ordered CdSe₀.₂₅Te₀.₇₅ [P3m1, no. 156], biaxial ε∥ = +2%, (0001) plane by DFT (PBEsol) → volume 33 Å³/atom
ordered Ge₀.₁₂₅Si₀.₈₇₅ [Amm2, no. 38], biaxial ε∥ = +0.5%, (100) plane by rSCAN → mh* (harmonic average over directions) 0.198 mₑ
Ru₂Co₂NiSi₁₀ [Cm, no. 8], biaxial ε∥ = +1%, (001) plane by BLYP → calculated energy gap 0.0 eV
ordered Sc₀.₅Ga₀.₅N [R3̄m, no. 166] by DFT (PBE) (remark: doubtful: it includes the strain energy of another functional's geometry) → formation energy from the elements -0.9 eV per atom